formula	space group	system	theory	computed smallest direct gap [eV]
Sc2Zn2O5	P-3m1	-	evGW0@r2SCAN	4.663
Tl5AuO2Se	P4/mmm	on the lattice of Cs5AuO2Se	HSE	0.812